Simulation summary

freestanding HfO2 membrane with (100) faces and 6 cation layers, derived from the polar oIII polymorph (Pca2_1), clean 1×2 slab, polar direction c, 1 V_O and 2 substitutional Al on Hf sites per 51 Å² cell, dopants in cation layer 1 (surface) by r2SCAN on r2SCAN+rVV10 geometries (remark: not checked against measurements; the doped film is only metastable) -> solution energy E_sol with respect to α-alumina and monoclinic HfO2 -0.029 eV per Al, dopant-induced shift in the vacuum-level step ΔE_vac (dopant side minus far side) 0.45 eV
BN (No. 216), (111) ISF, in-plane biaxial strain of −2% (negative = compressive), periodic array with 48 Å spacing by HSE06 on r2SCAN geometries (remark: not checked against measurements; a shift away from the gap comes only from the repetition) -> calculated decrease in band gap -0.005 eV, VBM shift relative to the perfect crystal 0.035 eV, ΔE_c relative to the perfect crystal (positive = higher in energy) 0.040 eV
layered hexagonal Al0.67Sc0.33N with Si donors on 6.25% of the cation sublattice and compensating metal-site vacancies on 2.08% of it, flat layers imposed, stress-free, Al28Sc16Si3N48 SQS supercell, one configuration by r2SCAN+rVV10 -> effective coordination of Al atoms 4.4, average bond length of Al 1.968 Å, effective coordination of Sc atoms 4.8, average bond length of Sc 2.103 Å, effective coordination of Si atoms 3.7, average bond length of Si 1.799 Å
Al(CH3)2F(ads) → Al(CH3)2(ads) + F(ads) on the Rh(111) surface by rev-vdW-DF2 -> length of the breaking Al-F bond in the transition state 2.81 Å, magnitude of the imaginary frequency at the transition state in the rigid-slab approximation 88 cm⁻¹, net Bader charge of the adsorbate at the transition state 0.45 e, ZPE difference between transition state and initial state -0.03 eV
SiH4 on a-SiO2 with 2.1 Me3SiO and 2.1 OH per nm², adsorbed as the whole molecule, 0.69 per square nanometre by r2SCAN+rVV10 (remark: distant slab atoms move, so it may depend on the cell's size; one small patch, and a learned potential made the glass; the surface is metastable, as it has a lower form) -> slab deformation energy 0.09 eV, ΔE_def of the adsorbate 0.01 eV, E_int between the deformed adsorbate and surface -0.41 eV, nonlocal vdW term of the adsorption energy -0.21 eV, ΔZPE_ads 0.06 eV, highest adsorbate harmonic frequency 2253 cm⁻¹
zinc oxide ZnO, vacancy–lithium complex (V_O–Li_Zn), most favourable atomic arrangement for each defect charge by hybrid DFT (HSE06) (remark: not checked against measurements) -> (+1/-1) charge transition level above the VBM at -1.5% hydrostatic volume change 2.202 eV, (+1/-1) charge transition level above the VBM at +1.5% hydrostatic volume change 2.439 eV, CTL (+1/-1) referenced to the valence band edge, -2% in-plane biaxial strain on (001) 2.138 eV, Fermi level above E_V at which the stable charge state changes between +1 and -1, for the lowest-energy defect orientation at -1% strain under uniaxial stress along [100] 2.271 eV, Fermi level above E_V at which the stable charge state changes between +1 and -1, for the lowest-energy defect orientation at +1% strain under uniaxial stress along [100] 2.331 eV
gaseous RhOBr2⁺, triplet, cation of: dibromooxorhodium by r2SCAN-D4//ωB97X-D3(BJ) -> electronic energy difference E(quintet) − E(triplet) 1.73 eV
C on Si's site near the interface of nitrided SiO2 on 4H-SiC(11-20), 2.3 Å into the 4H-SiC from interface 2, at a site bonded to 3 C + 1 N by DFT (r2SCAN) (remark: one site in one model; shallow levels aren't counted) -> lowest-energy charge state throughout the 4H-SiC gap 0.00 e
InGaZnO4 in the amorphous phase, Ga atom (bonded to 6 O at 1.90 to 2.15 Å), pristine, quenched model 4 by r2SCAN with semicore states (remark: such values missed their lab check; a learned potential made the glass) -> ⁷¹Ga quadrupolar coupling constant C_Q -7.0 MHz
the gas-phase ion-pair formation e⁻ + SbH2Ph → SbHPh⁺ + H⁻ + e⁻ by B2GP-PLYP-D3(BJ)//ωB97X-D3(BJ) (remark: not checked against measurements) -> 0 K thermochemical limit for the reaction 9.44 eV
gas-phase dissociative electron attachment e⁻ + InHMeCl → InHCl⁻ + CH3 by CCSD(T)//ωB97X-D3(BJ) (remark: not checked against measurements) -> 0 K thermochemical limit for the reaction 0.47 eV
Al lattice self-diffusion by DFT (PBEsol) (remark: the same calculation in r2SCAN missed its lab check) -> Q_d, including any defect formation 1.39 eV
bare Ru(0001), Cl atom (bonded to 3 Ru of the surface) of the adsorbed product of the step MoCl5 → MoCl4* + Cl*, coverage 0.99 per nm² by RPBE ΔSCF on r2SCAN+rVV10 geometries (remark: not checked against measurements; the product may have lower forms) -> Cl 2p3/2 BE shift (after adding the work function of the surface without adsorbates, reference: Cl attached to H in HCl vapor) -3.69 eV
m-HfO2, nitrogen–magnesium complex (N_O–Mg_Hf), charge +2, spin 1/2, on the O site with 3 Hf at a mean 2.08 Å, about C1 symmetry, nucleus: Hf with 7 O at 2.04 to 2.25 Å, 3.06 Å from the atom with the most spin by PBEsol on HSE06 geometries -> integrated spin magnetization in the atom's Voronoi volume 0.014 electrons
the reaction Ir(CH2CHCH2)3(g) + 51/4 O2(g) → Ir(s) + 9 CO2(g) + 15/2 H2O(g) by RPBE//rev-vdW-DF2 (remark: this method missed its lab check, putting depositions too far uphill) -> ΔE_elec of reaction -53.78 eV, thermodynamic driving force as ΔG of reaction at 200 °C, each gas at 1 bar -55.03 eV, thermodynamic driving force as ΔG of reaction at 300 °C, each gas at 1 bar -55.37 eV, thermodynamic driving force as ΔG of reaction at 400 °C, each gas at 1 bar -55.71 eV
wurtzite CoO(0001) with 5.7 bridging OH per nm² (a model of cobalt's native oxide), bis(cyclopentadienyl)dimethylhafnium adsorbed, 1.40 nm² cell by rev-vdW-DF2//r2SCAN+rVV10 (remark: not checked against measurements; this method nearly closes the oxide's gap) -> non-dissociative adsorption energy (negative if bound) -0.63 eV
the transition state of the gas-phase reaction Hf(CH3O)3Cp + HOSiH2OSiH2OH → Hf(OSiH2OSiH2OH)(CH3O)2Cp + CH3OH, singlet path; path: direct proton transfer from the second OH; second reactant: a molecular model of a pair of neighbouring silanols; surface modeled: silica by ωB97X-D3(BJ) -> imaginary frequency ν‡ (absolute value) 252 cm⁻¹, Hf–O bond length (additional bond between the reactants) 2.35 Å, Mayer bond order of the extra hafnium–oxygen bond connecting the two reactant fragments 0.42, sum of Hirshfeld charges on the atoms of the first reactant -0.02 e
TaH⁻ formation by gas-phase elimination of atomic H from TaH2⁻ by ωB97M-V//ωB97X-D3(BJ) (remark: not checked against measurements; a ground state's spin is unsure) -> D(0 K) 2.94 eV
(40-41) twin boundary of TaN in its WC-type structure by RPBE (remark: not checked against measurements; a lower structure may exist) -> interfacial work of separation 2.80 J/m2
gas-phase dissociative electron attachment e⁻ + Ti(C5Me5)(OMe)3 → Ti(C5Me5)(OMe)2 + OCH3⁻ by B2GP-PLYP-D3(BJ)//ωB97X-D3(BJ) (remark: not checked against measurements) -> 0 K thermochemical limit for the reaction 2.40 eV
an isolated pair of neutral O and Ir atoms, lowest electronic state found, classical scattering by the repulsive part of the potential, by centre-of-mass energy by scalar-relativistic r2SCAN (remark: not checked against measurements) -> momentum-transfer cross section at 100 eV 2.76 Å², momentum-transfer cross section at 300 eV 1.75 Å², momentum-transfer cross section at 1000 eV 0.942 Å², momentum-transfer cross section at 3000 eV 0.460 Å²
the reaction cyclo[CH(SiCl)CHCHCHCH]* → (Cp)* + SiCl* on Si-terminated TiSi(210) (axes b < c < a) by RPBE//rev-vdW-DF2 (remark: the saddle has no imaginary mode on a rigid slab) -> activation energy (E_a) relative to the adsorbed reactant state 0.63 eV
gaseous Cu(nacnac)(PH3), name: (N,N'-dimethyl-2,4-pentanediiminato)(phosphine)copper by ωB97X-D3(BJ) -> zero-point vibrational energy 6.049 eV
gas-phase dissociative electron attachment e⁻ + InCl2(StBu) → InCl2 + StBu⁻ by B2GP-PLYP-D3(BJ)//ωB97X-D3(BJ) (remark: not checked against measurements) -> 0 K thermochemical limit for the reaction 0.96 eV